First-principles data

Q: What does r²SCAN+rVV10 give for the band of the antisymmetric Si-O stretch of O bonded to C and Si (one mode per cell) at the reacting site after the step N-H* + SiPh(OMe)3 → N-SiPh(OMe)2* + MeOH on β-Si3N4(0001) with 6.0 NH2 and 6.0 NH per nm² (1.5 nm² cell) (remark: such values missed their lab check in r2SCAN+rVV10; the product may have lower forms)?
A: The ν̃_harm is 822 cm-1 and the harmonic vibrational frequency upon H-to-D isotopic substitution is 792 cm-1.

Task: estimate the r²SCAN+rVV10 result for the band of the Y-O stretch of OH bonded to Y (one mode per cell) at the reacting site before the step Y-O-H* + HfCl4 → Y-O-HfCl3* + HCl (earlier: YCp3 binds at O-H and loses Cp as CpH, then H2O replaces the grafted group's Cp with OH, releasing CpH (twice)) on α-cristobalite SiO2(101) with 4.9 single silanols per nm² (1.6 nm² cell) (remark: such values missed their lab check in r2SCAN+rVV10; one OH had gained or lost an atom beforehand, which the equation doesn't show; noisy force constants; less sure, as it couples to atoms that were held).
Answer: ν̃_harm 605 cm-1 and harmonic vibrational frequency upon H-to-D isotopic substitution 584 cm-1

Task: estimate the r²SCAN+rVV10 result for the band of the Ge-H stretch of GeH bonded to three Si (one mode per cell) at the reacting site before the step Cl* + H* → HCl(g) (at two top atoms that face each other across a trough (Ge-Cl and Ge-H)) on otherwise H-covered Si(110) (1.3 nm² cell).
Answer: ν̃_harm 2098 cm-1, band position with Morse anharmonic correction 2020 cm-1 and harmonic vibrational frequency upon H-to-D isotopic substitution 1494 cm-1